First-principles data

Task: estimate the GGA-PBE result for Cr3Si-type AlMo3.
Answer: average volume per atom 15.3 Å^3/atom

Task: estimate the r2SCAN meta-GGA result for YScIn2N4 in I-4m2.
Answer: electron effective mass 0.21 m0